Calculated properties

crystal	case	theory	remark	result
hydroxylated wurtzite ZnO(0001) surface with 5.6 OH per nm² in bridge sites	In atom (in C2H6In; bonded to 2 C, and to 2 O of the surface) of the adsorbed product of the step O-H* + InMe3 → O-InMe2* + CH4, adsorbed at an areal density of 0.92/nm²	PBEsol ΔSCF on r2SCAN+rVV10 geometries	not checked against measurements; the slab has an unscreened polarization field; the product may have lower forms	XPS chemical shift of In 3d5/2 referenced to In bound to 3 C in gaseous In(CH3)3 -3.17 eV
bare W(110)	In atom (in CH3In; bonded to C, and to 4 W of the surface) of reacted InMe3 (split into CH3In (on W) and 2 × CH3 (on W)), coverage 0.88 per nm²	r2SCAN ΔSCF on r2SCAN+rVV10 geometries	not checked against measurements; other products may be lower	core-level In 3d5/2 binding-energy shift (relative to In bonded to 3 C in gaseous InMe3, after adding the adsorbate-free surface's work function) -2.15 eV; initial-state part of the In 3d5/2 shift (relative to In bonded to 3 C in gaseous InMe3, after adding the adsorbate-free surface's work function) 1.17 eV; final-state (screening) part of the In 3d5/2 shift (relative to In bonded to 3 C in gaseous InMe3, after adding the adsorbate-free surface's work function) -3.32 eV
fluorinated bixbyite In2O3(111) surface (3.4 bridging F/nm²)	surface In atom (bonded to 5 O; 1.2 Å below the surface's top heavy atom; one of 3 alike)	PBEsol ΔSCF on r2SCAN+rVV10 geometries	its lab check passed, but had no case like this	binding energy offset of the indium 3d5/2 photoemission peak from the substrate's own peak 0.19 eV
amorphous InGaZnO4 with 6.9 OH per nm²	surface In atom (bonded to 4 O, and to C of the adsorbate; 1.3 Å below the adsorbate-free surface's top heavy atom) beside intact adsorbed MgCp2, coverage 0.86 per nm²	r2SCAN ΔSCF on r2SCAN+rVV10 geometries	its lab check passed, but had no case like this; one small patch, and a learned potential made the glass; the surface is metastable, as it has a lower form; partly dissociated, with a bond stretched by over 18%; a bond of the surface opens	binding energy offset of the indium 3d5/2 photoemission peak from the substrate's own peak 0.37 eV; In 3d5/2 XPS shift due to initial-state effects, measured from the substrate's own peak 0.40 eV; final-state (screening) contribution to the In 3d5/2 binding energy shift from the substrate line -0.03 eV
Si(100)-(2×1) with two H atoms per dimer, one at each end	In atom (in CH3In; bonded to C, and to 2 Si of the surface) of reacted InMe3 (split into CH3In (on Si) and 2 × CH3 (on Si)), adsorbed at an areal density of 0.85/nm²	r2SCAN ΔSCF on r2SCAN+rVV10 geometries	not checked against measurements; other products may be lower	XPS chemical shift of In 3d5/2 referenced to In bound to 3 C in gaseous In(CH3)3 -1.36 eV; initial-state part of the In 3d5/2 shift (relative to In bonded to 3 C in gaseous InMe3) 1.13 eV; final-state (screening) part of the In 3d5/2 shift (relative to In bonded to 3 C in gaseous InMe3) -2.49 eV
bare Rh(111)	In atom (in ClIn; bonded to Cl, and to 3 Rh of the surface) of reacted InCl3 (split into ClIn (on Rh) and 2 × Cl (on Rh)), coverage 1.01 per nm²	PBEsol ΔSCF on r2SCAN+rVV10 geometries	not checked against measurements; other products may be lower	ΔEB(In 3d5/2) relative to In bound to 3 Cl in InCl3(g), with the adsorbate-free work function φ added to the Fermi-referenced EB -3.99 eV
bare GaAs(110)	In atom (in C2H6In; bonded to 2 C, and to As of the surface) of reacted InMe3 (split into C2H6In (on As) and CH3 (on Ga)), coverage 0.74 per nm²	HSE06 ΔSCF on r2SCAN+rVV10 geometries	not checked against measurements; other products may be lower	XPS chemical shift of In 3d5/2 referenced to In bound to 3 C in gaseous In(CH3)3 -0.76 eV
hydroxylated monoclinic HfO2(-111), with 2.3 terminal OH and 2.3 bridging OH per nm²	In atom (bonded to 3 C, and to O of the surface) of intact adsorbed InMe3, coverage 0.76 per nm²	PBEsol ΔSCF on r2SCAN+rVV10 geometries	not checked against measurements	XPS chemical shift of In 3d5/2 referenced to In bound to 3 C in gaseous In(CH3)3 -1.17 eV
α-cristobalite SiO2(101) with 2.4 OSiMe3 and 2.4 OH per nm²	In atom (bonded to 3 C, and to O of the surface) of intact adsorbed InMe3, coverage 0.61 per nm²	HSE06 ΔSCF on r2SCAN+rVV10 geometries	not checked against measurements; one of several forms of this termination	XPS chemical shift of In 3d5/2 referenced to In bound to 3 C in gaseous In(CH3)3 -1.82 eV
clean (001) face of TiSi2 in the C54 structure	In atom (bonded to 3 C, and to 2 Si of the surface) of intact adsorbed InMe3, adsorbed at an areal density of 0.64/nm²	RPBE ΔSCF on r2SCAN+rVV10 geometries	not checked against measurements; the thin slab distorts; the surface is metastable, as it has a lower form; at best metastable, as a reacted form is lower	core-level In 3d5/2 binding-energy shift (relative to In bonded to 3 C in gaseous InMe3, after adding the adsorbate-free surface's work function) -2.92 eV
gaseous isopropoxodimethylindium (InMe2(OiPr))	In atom (bonded to O and 2 C), molecule in vacuo	HSE06 ΔSCF on r2SCAN+rVV10 geometries	its lab check passed, but lacked some of these elements	XPS chemical shift of In 3d5/2 referenced to In bound to 3 C in gaseous In(CH3)3 0.26 eV
amorphous Al2O3 surface at a coverage of 7.2 OH per nm²	In atom (bonded to 3 Cl, and to 3 O of the surface) of intact adsorbed InCl3, adsorbed at an areal density of 0.90/nm²	r2SCAN ΔSCF on r2SCAN+rVV10 geometries	not checked against measurements; one small patch, and a learned potential made the glass; the surface is metastable, as it has a lower form; a bond of the surface opens	In 3d5/2 binding energy shift relative to In bonded to 3 Cl in gas-phase InCl3 -2.84 eV; initial-state contribution to the In 3d5/2 core-level shift relative to In bonded to 3 Cl in gas-phase InCl3 -1.84 eV; core-hole screening part of the In 3d5/2 CLS relative to In coordinated to 3 Cl in an isolated InCl3 molecule -1.00 eV
Ir(111), with a quarter layer of O in fcc hollows (2×2)	In atom (in CH3In; bonded to C, and to 3 Ir of the surface) of reacted InMe3 (split into CH3In (on Ir) and 2 × CH3 (on Ir)), coverage 0.98 per nm²	PBEsol ΔSCF on r2SCAN+rVV10 geometries	not checked against measurements; other products may be lower	core-level In 3d5/2 binding-energy shift (relative to In bonded to 3 C in gaseous InMe3, after adding the adsorbate-free surface's work function) -0.61 eV
bare Cu(111)	In atom (in ClIn; bonded to Cl, and to 3 Cu of the surface) of reacted InCl3 (split into ClIn (on Cu) and 2 × Cl (on Cu)), coverage 1.14 per nm²	r2SCAN ΔSCF on r2SCAN+rVV10 geometries	not checked against measurements; other products may be lower	ΔEB(In 3d5/2) relative to In bound to 3 Cl in InCl3(g), with the adsorbate-free work function φ added to the Fermi-referenced EB -4.14 eV; initial-state contribution to ΔCEBE(In 3d5/2) w.r.t. In bonded to 3 Cl in an isolated InCl3 molecule, with the work function φ of the adsorbate-free slab added -0.89 eV; relaxation contribution to the In 3d5/2 chemical shift relative to In bonded to 3 Cl in the free InCl3 molecule, after addition of the adsorbate-free substrate's work function -3.25 eV
Mo(110) (clean surface)	In atom (bonded to 3 C, and to 3 Mo of the surface) of intact adsorbed InMe3, adsorbed at an areal density of 0.89/nm²	r2SCAN ΔSCF on r2SCAN+rVV10 geometries	not checked against measurements; partly dissociated, with a bond stretched by over 18%; at best metastable, as a reacted form is lower	core-level In 3d5/2 binding-energy shift (relative to In bonded to 3 C in gaseous InMe3, after adding the adsorbate-free surface's work function) -2.35 eV; initial-state part of the In 3d5/2 shift (relative to In bonded to 3 C in gaseous InMe3, after adding the adsorbate-free surface's work function) 0.53 eV; final-state (screening) part of the In 3d5/2 shift (relative to In bonded to 3 C in gaseous InMe3, after adding the adsorbate-free surface's work function) -2.88 eV
clean InP(110)	surface In atom (bonded to 3 P, and to Cl of the adsorbate; 0.3 Å below the adsorbate-free surface's top heavy atom) beside the adsorbed product of the step MoO2Cl2 → MoO2Cl* + Cl*, adsorbed at an areal density of 0.68/nm²	PBEsol ΔSCF on r2SCAN+rVV10 geometries	its lab check passed, but had no case like this; the product may have lower forms	binding energy offset of the indium 3d5/2 photoemission peak from the substrate's own peak 0.15 eV